formula & case & theory & remark & change in electron Schottky barrier height on polarization reversal (P away from minus toward the electrode) [eV] \\
\hline
a shorted capacitor of polar (Pca21) Hf0.5Zr0.5O2 (111) between Pt(111) electrodes & 6 cation planes thick, ordered alloy, fcc Pt strained to fit the film, abrupt single-domain model, polarization counted from cubic fluorite, with 1/2 O removed for each outermost cation at its top interface, at the bottom electrode & RPBE on r²SCAN+rVV10 geometries & the same calculation in r2SCAN+rVV10 missed its lab check; an electrode reconstructed; includes any change in the interface's bonding & 0.06 \\
wurtzite-phase Al0.67Sc0.33N(0001) layer between two platinum (111) contacts held at the same potential & 8 cation planes thick, ordered alloy with zigzag chains of the rarer cation, fcc Pt strained to fit the film, single domain, with In in place of all the outermost cations at its top interface, at the top electrode & RPBE on r²SCAN+rVV10 geometries & the same calculation in r2SCAN+rVV10 missed its lab check; a band edge is near the Fermi level in r2SCAN+rVV10, so carriers may spill into the film; an interface reacted; includes any change in the interface's bonding & -0.78 \\